Cd3SnS2Se2 in P3m1 by SCAN (remark: doubtful) -> directionally averaged hole effective mass (harmonic mean) 0.436 m_0
HgAlInO2Se2 in C2 by PBE+D4 (remark: doubtful) -> directionally averaged hole effective mass (harmonic mean) 0.834 m_0
ScBi2FeO6 in R3 by GGA-PBEsol (remark: not the ground state) -> directionally averaged hole effective mass (harmonic mean) 3.062 m_0, Hill-averaged shear modulus G_H 43.04 GPa, aggregate Young's modulus Y (VRH) 114.3 GPa, C11 216.4 GPa, C12 123.6 GPa, C13 57.98 GPa
Y3GaO6 in Cmc21, +1% uniaxial strain along [001] by GGA-PBEsol (remark: doubtful) -> directionally averaged hole effective mass (harmonic mean) 2.014 m_0
BaMgTe2O7 in Ama2, +3% uniaxial strain along [100] by GGA-PBEsol (remark: doubtful) -> directionally averaged hole effective mass (harmonic mean) 2.039 m_0
GeSc3SbSe7 in P3m1 by rev-vdW-DF2 -> directionally averaged hole effective mass (harmonic mean) 0.435 m_0
GaAlP2 in P-4m2, -0.8% biaxial strain in the (100) plane by r2SCAN+D3(BJ) -> directionally averaged hole effective mass (harmonic mean) 0.297 m_0
WMoTe4, nanosheet, +1.2% biaxial strain in its plane by PBE+rVV10L -> directionally averaged hole effective mass (harmonic mean) 0.514 m_0
GeSi4C5 in R3m, on the lattice of SnSi4C5 by GFN1-xTB (tight binding) -> directionally averaged hole effective mass (harmonic mean) 0.875 m_0
KLiTaNbO6 in R3 by GGA-PBE -> directionally averaged hole effective mass (harmonic mean) 1.815 m_0
HfSSe, nanosheet, +1.5% biaxial strain in its plane by GGA-PBE -> directionally averaged hole effective mass (harmonic mean) 0.218 m_0, E(ε) − E(0) 4.017 meV/atom, mean in-plane stress (σ_xx + σ_yy)/2 (negative in compression) 1.262 N/m
Zn7S6Se in Imm2 by GGA-PBEsol -> directionally averaged hole effective mass (harmonic mean) 0.397 m_0
GeSi2N4 in Cc, -3% biaxial strain in the (001) plane, other dimensions held by GFN1-xTB (tight binding) (remark: doubtful) -> directionally averaged hole effective mass (harmonic mean) 2.552 m_0
Sc2BiAlO6 in P-6m2 by GGA-PBEsol -> directionally averaged hole effective mass (harmonic mean) 0.905 m_0
Sn4S7Se in Cm, +1.5% biaxial strain in the (100) plane by PBE+D3(BJ) -> directionally averaged hole effective mass (harmonic mean) 0.629 m_0, E(ε) − E(0) 4.273 meV/atom, average in-plane normal stress (+ tensile, − compressive) 1.985 GPa
Li2MnV3O8 in R3m, at 2 GPa by GGA-PBE (remark: doubtful: the gap is so narrow that the bands may be inverted) -> directionally averaged hole effective mass (harmonic mean) 2.315 m_0